With r2SCAN+U, we obtain for orthorhombic CrGe<sub>2</sub>O<sub>6</sub> [Pmn2<sub>1</sub>, no. 31] (remark: the magnetic order is undecided) a net spin moment of 0.22 Bohr magnetons per atom.
With r²SCAN, we obtain for CsSbF6 [R-3] a net spin moment of 0.00 Bohr magnetons per atom.
Calculations on monoclinic Al<sub>2</sub>EuH<sub>8</sub> [C2/m, no. 12] with r²SCAN (remark: the magnetic order is undecided) yield a net spin moment of 0.64 Bohr magnetons per atom.
Calculations on ThNb4C5 [R-3m] with r²SCAN yield a net spin moment of 0.00 Bohr magnetons per atom.